α-cristobalite SiO2(101) with 4.9 single silanols per nm², reaction O-Sn(NMe2)3* + H2O → O-Sn(NMe2)2(OH)* + HNMe2 (co-reactant's ligand exchange; following O-H* + Sn(NMe2)4 → O-Sn(NMe2)3* + HNMe2; the grafted Sn is bonded to one O of the surface), 1.63 nm² cell by transition-state theory on rev-vdW-DF2//r2SCAN+rVV10 (remark: r2SCAN+rVV10 missed its lab check on barriers; a barrierless path may exist; a lower path may exist; the products lie above the transition state) → log10(rate/s⁻¹) per free site from the gas at 1 Torr, 400 °C 4.9, log10 k_ads→TS (k in s⁻¹) at 100 °C 9.7, log10 k_ads→TS (k in s⁻¹) at 200 °C 10.1, log10 k_ads→TS (k in s⁻¹) at 300 °C 10.4, log10 k_ads→TS (k in s⁻¹) at 400 °C 10.6
(2×1)-reconstructed Si(001) slab with the remaining surface sites capped by Cl atoms, reaction SiHCl3(g) → SiCl3* + H* (dissociative adsorption) at the two atoms of one dimer (bare Si and bare Si), 2.36 nm² supercell by transition-state theory on HSE06-D3(BJ)//r2SCAN+rVV10 with a ωB97M-V cluster correction (remark: r2SCAN+rVV10 missed its lab check on barriers) → log10(r/s⁻¹) per free site from the gas at 1 Torr and 400 °C -0.6, log10(r/s⁻¹) per free site from the gas at 1 Torr and 600 °C -0.1, log10(r/s⁻¹) per free site from the gas at 1 Torr and 800 °C 0.2, log10(r/s⁻¹) per free site from the gas at 1 Torr and 1000 °C 0.4, log10 surface reaction rate constant (s⁻¹, from the adsorbed state, 400 °C) 5.5, log10 surface reaction rate constant (s⁻¹, from the adsorbed state, 600 °C) 7.0